Simulation summary

At the r2SCAN+rVV10 level, the reaction O-Zr(NEtMe)3* + N2H4 → O-Zr(NEtMe)2(NHNH2)* + HNEtMe (co-reactant's ligand exchange; following O-H* + Zr(NEtMe)4 → O-Zr(NEtMe)3* + HNEtMe; the grafted Zr is bonded to one O and one OH of the surface) on α-cristobalite SiO2(101) surface with 4.9 single silanol groups/nm² (simulation cell of area 1.63 nm²) (remark: not checked against measurements; includes a rearrangement after desorption; other bonds change too) shows a desorption energy of the gas-phase product of -0.06 eV.
According to HSE06-D3(BJ)//r2SCAN+rVV10, the reaction Si-N-H* + Ti(NMe2)4 → Si-N-Ti(NMe2)3* + HNMe2 (next cycle's ligand exchange; following N-H* + SiCl4 → N-SiCl3* + HCl and then N-SiCl3* + NH3 → N-SiCl2(NH2)* + HCl and then N-SiCl2(NH2)* + NH3 → N-SiCl(NH2)2* + HCl and then N-SiCl(NH2)2* + NH3 → N-Si(NH2)3* + HCl; the grafted Si is bonded to one NH of the surface) on β-Si3N4(0001) with respective NH2 and NH surface densities of 6.0 and 6.0 nm⁻² (simulation cell of area 1.50 nm²) (remark: not checked against measurements; includes a rearrangement after desorption) has a desorption energy of the gas-phase product of -0.27 eV.